{"formula": "C6H18Cr2N12", "sg": "R-3, no. 148", "case": "pressure: 1 GPa", "xc": "DD-RSH-CAM", "magnetic moment [μB/atom]": 0.16}
{"formula": "IrMnNiV", "sg": "Pmmm, no. 47", "case": "cell parameters taken from VMnIrRh", "xc": "GGA-PBEsol", "remark": "doubtful", "magnetic moment [μB/atom]": 0.49}